We ran BEEF-vdW on AgAsSe2 (R-3m) and found that its theoretical Eg is 0.00 eV. Measurements on AgAsSe2 (rocksalt (B1), Fm-3m) find a band gap of 0.9 eV.
We ran G₀W₀@r2SCAN, plus r2SCAN's shift by spin-orbit coupling on LiSrAl3N4 (P-1) (on the r2SCAN structure) and found that its theoretical Eg is 4.78 eV. In experiments on it, the band gap is 4.7 eV.